DFT results

SrAgGa in C2/m
functional: r2SCAN
imaginary part of the dielectric constant due to interband transitions at 0.5 eV: 37
imaginary part of the dielectric constant due to interband transitions at 0.75 eV: 32
imaginary part of the dielectric constant due to interband transitions at 1 eV: 34
imaginary part of the dielectric constant due to interband transitions at 1.25 eV: 26
imaginary part of the dielectric constant due to interband transitions at 1.5 eV: 22
imaginary part of the dielectric constant due to interband transitions at 2 eV: 16

PtRh5Te8 in F-43m
functional: r2SCAN
tellurium 5p occupation number per atom: 4.0
occupied Te 5p band centre relative to EF: -3.66 eV

CaYNi4 in F-43m
functional: r2SCAN
yttrium 4d occupation number per atom: 2.5
occupied Y 4d band centre relative to EF: -2.38 eV
nickel 3d occupation number per atom: 8.9
occupied Ni 3d band centre relative to EF: -1.75 eV

Au2InTe4 in I4_1/amd
functional: r²SCAN+rVV10
heat of formation: -0.1 eV per atom